crystal; symmetry; system; method; result
Pb15Tm8GeSb8O48(011) surface; #1; -; r2SCAN meta-GGA; surface energy 0.83 J/m²
ScTi2N2; #12; neutral v_N defect, N-rich; r2SCAN meta-GGA; formation energy 4.68 eV